monoclinic HfO₂, Liᵢ–In_Hf pair, charge -1, spin 1/2, about C1 symmetry, nucleus: Hf with 7 O at 2.04 to 2.24 Å, 3.31 Å from the atom with the most spin
functional: hybrid DFT (HSE06)
remark: hardly checked against measurements for such a metal; this charge is never the stable one; the orbital term is left out, and may be large; the isotropic part lacks core polarization
isotropic ¹⁷⁷Hf hyperfine coupling a: 14.0 MHz
axial ¹⁷⁷Hf hyperfine coupling b (A∥ = a + 2b): -0.84 MHz

ordered Hf₀.₅Zr₀.₅O₂ (space group Pc, #7), W_Hf–Al_Zr pair, polar orthorhombic phase, Hf and Zr in alternate (001) planes, charge -1, spin 1, about C1 symmetry, nucleus: Hf with 7 O at 2.05 to 2.24 Å, 3.46 Å from the atom with the most spin
functional: r2SCAN on HSE06 geometries
remark: hardly checked against measurements for such a metal; the isotropic part lacks core polarization
isotropic ¹⁷⁷Hf hyperfine coupling a: 6.86 MHz
axial ¹⁷⁷Hf hyperfine coupling b (A∥ = a + 2b): 0.29 MHz